Task: estimate the r2SCAN meta-GGA result for RbIrO2 (R-3m).
Answer: magnetic moment 0.00 μB per atom

Task: estimate the HSE06 hybrid DFT result for BiCuW2O8 (P-1).
Answer: magnetic moment 0.00 μB per atom

Task: estimate the r2SCAN meta-GGA result for hexagonal thorium rhodium germanide Th2Rh3Ge (P6_3/mmc, No. 194).
Answer: magnetic moment 0.00 μB per atom

When VN (Fm-3m) is measured, the cohesive energy is 293 kcal/mol. When VN (rock-salt (B1), Fm-3m) is measured, the density is 6.13 g/cm³ (theoretical density from lattice constant).
Q: What does DFT (PBE) give for WC-type VN?
A: The ρ_calc is 6.27 g/cm^3, the atomization energy per atom is 6.49 eV atom⁻¹ and the total DOS at the Fermi energy is 0.14 per eV per atom.

Q: What does r2SCAN+U+rVV10 give for rhombohedral aluminum chromium chloride AlCrCl6 (R3, No. 146)?
A: The ΔEf is -1.60 eV atom⁻¹.

Task: estimate the r2SCAN meta-GGA result for trigonal BaPb(AsO4)2 (P321, No. 150).
Answer: magnetic moment 0.00 μB per atom

Task: estimate the r2SCAN+rVV10 result for Cu2MnSiS4 (Pmn21).
Answer: ΔEf -0.71 eV atom⁻¹

Task: estimate the r2SCAN meta-GGA result for triclinic MgMn2SbO6 (P1, No. 1).
Answer: largest atom-resolved magnetic moment 4.05 μ_B and net magnetization 0.11 T

Task: estimate the r2SCAN, Reuss's bound at 300 K result for triclinic gadolinium thorium oxide Gd2Th5O13 (P1, No. 1).
Answer: bulk modulus (Reuss bound) at room temperature calculated with r²SCAN 165 GPa

Task: estimate the r2SCAN meta-GGA result for orthorhombic yttrium magnesium gallium silicide Y2Mg4Ga2Si (Amm2, No. 38).
Answer: ρ_calc 3.81 g/cm^3, atomization energy per atom 3.25 eV atom⁻¹ and total DOS at the Fermi energy 0.20 per eV per atom

Task: estimate the r2SCAN meta-GGA result for Be2NF (I-42d).
Answer: magnetic moment 0.00 μB per atom

Q: What does r2SCAN meta-GGA give for Hf5NiSn3 (P63/mcm)?
A: The ΔEf is -0.45 eV atom⁻¹.